Computed values

| formula | space group | functional | remark | alloy formation enthalpy from the R-3m parent compounds Y4Ir2Pd and Y4Co2Pd [meV/atom] |
|---|---|---|---|---|
| PdIrCoY4 | P2/m | DFT-LDA | doubtful: it includes the strain energy of another functional's geometry | 4.449 |